| Crystal | Space group | Case | Functional | Remark | Result |
|---|---|---|---|---|---|
| GaAl5AsP5 | Pmm2 | neutral phosphorus-on-aluminum antisite (P_Al) (next to 1 As and 3 P), 24-atom simulation cell | PBE+D3(BJ) | doubtful | net spin magnetization integrated over the cell 0.000 Bohr magnetons |
| rutile GeO2 | - | neutral vacant germanium site (Va_Ge), 24-atom simulation cell | RPBE | - | net spin magnetization integrated over the cell 3.959 Bohr magnetons; largest on-site spin moment 0.563 Bohr magnetons |
| spinel MgGa2O4 | - | neutral vacant magnesium site (Va_Mg), 28-atom simulation cell | PBE+D3(BJ) | - | net spin magnetization integrated over the cell 2 Bohr magnetons; largest on-site spin moment 0.477 Bohr magnetons |
| InGaO3 | R32 | nitrogen-for-oxygen substitution (N_O) (next to 2 Ga), 1 of 24 replaced | PBEsol+D3(BJ) | - | net spin magnetization integrated over the cell 1 Bohr magnetons; largest on-site spin moment 0.651 Bohr magnetons |